Calculated properties

## amorphous In-Ga oxide (In:Ga = 1:1), O atom (neighbours Ga at 1.86 Å (which has 4 O), In at 2.23 Å (6 O), In at 2.31 Å (5 O), In at 2.31 Å (6 O)), defect-free, quenched sample 3, 1 eV broadening, energy scale calibrated to ZnO's measured peak
LAK with a full core hole on r2SCAN geometries results
remark: not checked against measurements; a learned potential made the glass
O K-edge absorption cross section at the 1st of 4 peaks: 1.04 Mb
oxygen K-edge photoabsorption cross section at peak 2 of 4: 0.85 Mb
σ_peak (O K-edge XAS, peak 3 of 4): 0.54 Mb
maximum cross-section of the 4th of 4 peaks in the O K-edge absorption spectrum: 0.33 Mb